Computed values

Formula, Symmetry, Method, Result
Tl2NbBr4Cl2, C2/m, r2SCAN+rVV10 shifted to the HSE06 gap, zero-frequency electronic refractive index 2.21; high-frequency dielectric constant ε_∞ 4.88; refractive index at 589 nm 2.24; zero-frequency electronic birefringence Δn(0) 0.059; double refraction for 589 nm light 0.264; energy at which direct absorption first reaches 1 per micrometre 1.74 eV
FeZrTaO6, P42nm, r2SCAN+U shifted to the HSE06 gap, zero-frequency electronic refractive index 2.18; high-frequency dielectric constant ε_∞ 4.76; refractive index at 589 nm 2.25; zero-frequency electronic birefringence Δn(0) 0.110; double refraction for 589 nm light 0.115; Abbe value 22
trigonal bismuth(III) chloride (BiCl₃), "P3̄1m, No. 162", r2SCAN+rVV10 shifted to the HSE06 gap, zero-frequency electronic refractive index 2.06; high-frequency dielectric constant ε_∞ 4.26; refractive index at 589 nm 2.15; zero-frequency electronic birefringence Δn(0) 0.063; double refraction for 589 nm light 0.072; Abbe value 18
orthorhombic Cs₃Au₂Br, "Immm, No. 71", r2SCAN shifted to the HSE06 gap, zero-frequency electronic refractive index 1.92; high-frequency dielectric constant ε_∞ 3.68; refractive index at 589 nm 2.04; zero-frequency electronic birefringence Δn(0) 0.010; double refraction for 589 nm light 0.018; Abbe value 9.0
tetragonal Ba₃HfNb₄O₁₅, "P4bm, No. 100", r2SCAN shifted to the HSE06 gap, zero-frequency electronic refractive index 2.15; high-frequency dielectric constant ε_∞ 4.60; refractive index at 589 nm 2.21; zero-frequency electronic birefringence Δn(0) 0.013; double refraction for 589 nm light 0.020; Abbe value 25
monoclinic Li₂Ga₂Te₃Se, "C2, No. 5", r2SCAN+rVV10 shifted to the HSE06 gap, zero-frequency electronic refractive index 2.55; high-frequency dielectric constant ε_∞ 6.52; refractive index at 589 nm 2.80; zero-frequency electronic birefringence Δn(0) 0.034; double refraction for 589 nm light 0.078; energy at which direct absorption first reaches 1 per micrometre 2.79 eV
triclinic CuFeBr₃Cl, "P1, No. 1", r2SCAN+U+rVV10 shifted to the HSE06 gap, zero-frequency electronic refractive index 2.23; high-frequency dielectric constant ε_∞ 4.95; refractive index at 589 nm 3.30; zero-frequency electronic birefringence Δn(0) 0.165; double refraction for 589 nm light 0.722; energy at which direct absorption first reaches 1 per micrometre 2.11 eV
monoclinic KV₆O₁₁, "P2₁, No. 4", r2SCAN+U shifted to the HSE06 gap, zero-frequency electronic refractive index 2.75; high-frequency dielectric constant ε_∞ 7.57; refractive index at 589 nm 3.01; zero-frequency electronic birefringence Δn(0) 0.427; double refraction for 589 nm light 0.432; energy at which direct absorption first reaches 1 per micrometre 1.65 eV
hexagonal AgVS₂, "P6̄m2, No. 187", r2SCAN shifted to the HSE06 gap, zero-frequency electronic refractive index 4.32; high-frequency dielectric constant ε_∞ 18.7; refractive index at 589 nm 3.01; zero-frequency electronic birefringence Δn(0) 0.459; double refraction for 589 nm light 0.911; energy at which direct absorption first reaches 1 per micrometre 0.58 eV
triclinic Ba₄La₃F₁₇, "P1, No. 1", r2SCAN shifted to the HSE06 gap, zero-frequency electronic refractive index 1.56; high-frequency dielectric constant ε_∞ 2.42; refractive index at 589 nm 1.56; zero-frequency electronic birefringence Δn(0) 0.001; double refraction for 589 nm light 0.001; Abbe value 93
rhombohedral TaHTeSe, "R3m, No. 160", r2SCAN+rVV10 shifted to the HSE06 gap, zero-frequency electronic refractive index 3.32; high-frequency dielectric constant ε_∞ 11.0; refractive index at 589 nm 3.76; zero-frequency electronic birefringence Δn(0) 0.322; double refraction for 589 nm light 0.488; energy at which direct absorption first reaches 1 per micrometre 2.44 eV
Cs2LiIr(CN)6, Fm-3m, r2SCAN shifted to the HSE06 gap, zero-frequency electronic refractive index 1.69; high-frequency dielectric constant ε_∞ 2.87; refractive index at 589 nm 1.72; Abbe value 43; energy at which direct absorption first reaches 1 per micrometre 7.11 eV; computed excess of the optical onset over the energy gap 0.44 eV
orthorhombic RbTmBeS₃, "Cmcm, No. 63", r2SCAN shifted to the HSE06 gap, zero-frequency electronic refractive index 2.09; high-frequency dielectric constant ε_∞ 4.38; refractive index at 589 nm 2.17; zero-frequency electronic birefringence Δn(0) 0.098; double refraction for 589 nm light 0.119; Abbe value 20
orthorhombic Mg₂SbO₂(AsO₄), "Cmcm, No. 63", r2SCAN shifted to the HSE06 gap, zero-frequency electronic refractive index 1.84; high-frequency dielectric constant ε_∞ 3.37; refractive index at 589 nm 1.87; zero-frequency electronic birefringence Δn(0) 0.083; double refraction for 589 nm light 0.093; Abbe value 34
triclinic C₁₆H₁₈Cs₂N₄O₁₂V₂, "P1̄, No. 2", r2SCAN+rVV10 shifted to the HSE06 gap, zero-frequency electronic refractive index 1.93; high-frequency dielectric constant ε_∞ 3.73; refractive index at 589 nm 2.11; zero-frequency electronic birefringence Δn(0) 0.567; double refraction for 589 nm light 0.893; energy at which direct absorption first reaches 1 per micrometre 2.64 eV
orthorhombic Sc₃AsO₇, "C222₁, No. 20", r2SCAN shifted to the HSE06 gap, zero-frequency electronic refractive index 2.01; high-frequency dielectric constant ε_∞ 4.06; refractive index at 589 nm 2.05; zero-frequency electronic birefringence Δn(0) 0.007; double refraction for 589 nm light 0.007; Abbe value 41
monoclinic AgH₂F₃, "C2/c, No. 15", r2SCAN shifted to the HSE06 gap, zero-frequency electronic refractive index 1.53; high-frequency dielectric constant ε_∞ 2.34; refractive index at 589 nm 1.54; zero-frequency electronic birefringence Δn(0) 0.033; double refraction for 589 nm light 0.033; Abbe value 67
rhombohedral Sr₆CaHf(BO₃)₆, "R3̄, No. 148", r2SCAN shifted to the HSE06 gap, zero-frequency electronic refractive index 1.72; high-frequency dielectric constant ε_∞ 2.95; refractive index at 589 nm 1.73; zero-frequency electronic birefringence Δn(0) 0.008; double refraction for 589 nm light 0.008; Abbe value 61
orthorhombic Rb₂MoBr₅Cl, "Fmm2, No. 42", r2SCAN+U+rVV10 shifted to the HSE06 gap, zero-frequency electronic refractive index 2.06; high-frequency dielectric constant ε_∞ 4.23; refractive index at 589 nm 2.11; zero-frequency electronic birefringence Δn(0) 0.181; double refraction for 589 nm light 0.160; energy at which direct absorption first reaches 1 per micrometre 1.48 eV
tetragonal Mg₂TeSe, "P4/mmm, No. 123", r2SCAN shifted to the HSE06 gap, zero-frequency electronic refractive index 2.60; high-frequency dielectric constant ε_∞ 6.77; refractive index at 589 nm 2.79; zero-frequency electronic birefringence Δn(0) 0.003; double refraction for 589 nm light 0.005; energy at which direct absorption first reaches 1 per micrometre 3.25 eV
orthorhombic Gd₃InS₆, "Pnnm, No. 58", r2SCAN shifted to the HSE06 gap, zero-frequency electronic refractive index 2.70; high-frequency dielectric constant ε_∞ 7.27; refractive index at 589 nm 2.96; zero-frequency electronic birefringence Δn(0) 0.073; double refraction for 589 nm light 0.154; energy at which direct absorption first reaches 1 per micrometre 2.39 eV
NaSn2, C2/m, r2SCAN shifted to the HSE06 gap, zero-frequency electronic refractive index 5.48; high-frequency dielectric constant ε_∞ 30.0; refractive index at 589 nm 4.05; zero-frequency electronic birefringence Δn(0) 2.322; double refraction for 589 nm light 1.214; energy at which direct absorption first reaches 1 per micrometre 0.50 eV
TlCaNdCl6, P-31c, r2SCAN+rVV10 shifted to the HSE06 gap, zero-frequency electronic refractive index 1.76; high-frequency dielectric constant ε_∞ 3.08; refractive index at 589 nm 1.79; zero-frequency electronic birefringence Δn(0) 0.019; double refraction for 589 nm light 0.020; Abbe value 31
monoclinic C₈H₂₀Cl₄MoO₂, "P2₁/c, No. 14", r2SCAN+rVV10 shifted to the HSE06 gap, zero-frequency electronic refractive index 1.73; high-frequency dielectric constant ε_∞ 3.01; refractive index at 589 nm 1.76; zero-frequency electronic birefringence Δn(0) 0.019; double refraction for 589 nm light 0.045; energy at which direct absorption first reaches 1 per micrometre 1.85 eV